DFT results

In₅Se(111) (C2/m) / DFT-r2SCAN / work function φ 4.03 eV
SrCu3Si2 (C2/m), (101) surface / DFT-r2SCAN / work function φ 3.83 eV
UHf₃N₄(011̄5) (R3̄m) / DFT-r2SCAN / work function φ 2.68 eV
Y₂Zr₃Si₄(113̄) (P2₁/c) / r2SCAN+rVV10 / work function φ 3.56 eV
V₅Se₄(100) (I4/m) / DFT-PBEsol / work function φ 4.15 eV
NaMo₃Te₃(112̄0) (P6₃/m) / r2SCAN+rVV10 / work function φ 4.26 eV
HoPdSn (P-62m), (10-10) surface / DFT-r2SCAN / work function φ 4.04 eV
La3Pd4Zn4 (Immm), (114) surface / DFT-PBEsol / work function φ 3.44 eV
GdPdIn (Pnma), (110) surface / DFT-r2SCAN / work function φ 3.68 eV
ZrMoGe(210) (Pnma) / DFT-r2SCAN / work function φ 4.31 eV
Sr₂Pd₂Sb(010) (C2/c) / r2SCAN+rVV10 / work function φ 3.14 eV
MgHf₂Pt₂(100) (P4/mbm) / DFT-r2SCAN / work function φ 4.22 eV
Nb2FeCo3 (P63/mmc), (21-30) surface / DFT-r2SCAN / work function φ 4.21 eV
CaPt₄Si₂(111) (P4₂/mnm) / DFT-r2SCAN / work function φ 4.17 eV
Zr₃Al₂N(100) (P4₁32) / DFT-r2SCAN / work function φ 3.44 eV
Sc₃C(0001) (R3̄m) / r2SCAN+rVV10 / work function φ 3.99 eV
CrFe₄(015) (Fmmm) / DFT-r2SCAN / work function φ 3.86 eV
Cu₂GeTe₂Se(100) (Imm2) / DFT-r2SCAN / work function φ 5.14 eV
Na₂LaGe₄(001) (Immm) / DFT-r2SCAN / work function φ 2.32 eV
Tb₂PtAl₄Si₂(001) (I4/mmm) / DFT-r2SCAN / work function φ 2.58 eV
Y₃CdO(221) (Pm3̄m) / r2SCAN+rVV10 / work function φ 3.43 eV
Ti₅O₂(221̄) (C2/c) / DFT-r2SCAN / work function φ 3.88 eV
Sr₃Mg₂In₉(011) (Immm) / DFT-r2SCAN / work function φ 3.93 eV
Rh₂HfAl(102) (I4/mmm) / DFT-r2SCAN / work function φ 3.89 eV